Calculated properties

| Crystal | Space group | Functional | First-step gravimetric water uptake from ice, relative to the starting solid [%] |
|---|---|---|---|
| O8SiZr3 | No. 121 | r2SCAN | 2.1 |